Calculated properties

We ran ωB97M-V/SMD//B3LYP-D4 on the aqueous cleavage of the Si-O bond of Si(OSiH3)2F-OSiH3 (a cluster model of SiO2) by water (helped by F⁻) (3 further explicit waters, etchant at 1 mol/L, associative path) (remark: this method missed its lab check) and found that its E(TS3) − E(separated reactants) for the step with 2 H transfers is -24.8 kJ mol⁻¹.
We ran ωB97M-V/SMD//B3LYP-D4 on H$_3$PO$_4$-assisted hydrolysis of the Si–N bond in the SiCN cluster model Si(NH$_2$)$_3$-NHSi(CH$_3$)$_3$ in aqueous solution (3 further explicit waters, etchant at 1 mol/L, associative path) (remark: this method missed its lab check; no saddle was found, so a constrained structure stands in for it) and found that its third-step (Si–N bond scission) transition-state electronic energy relative to the reactants at infinite separation is -96.4 kJ mol⁻¹.
When the aqueous cleavage of the B-O bond of BF2-OSi(OH)3 (a cluster model of borosilicate glass) by HF with H3PO4 (3 further explicit waters, etchant at 1 mol/L, its parts already together, associative path) is calculated with ωB97M-V/SMD//B3LYP-D4 (remark: this method missed its lab check; no saddle was found, so a constrained structure stands in for it), the third-step (B–O bond scission) transition-state electronic energy relative to the reactants at infinite separation is -21.9 kJ mol⁻¹.